DFT-r2SCAN run on MnFeSi2Te2 (C2/m), elements: Fe and Mn finished: lowest Fe–Mn antisite pair formation energy = 1.24 eV